| formula | symmetry | case | method | DOS within ~0.2 eV of E_F [states/eV per atom] | E_strain [meV atom⁻¹] | uniaxial tensile stress (negative in compression) [GPa] |
|---|---|---|---|---|---|---|
| ZrTi2N3 | P-3m1 | +1.5% uniaxial strain along [0001] | rev-vdW-DF2 | 0.375 | 2.451 | 5.105 |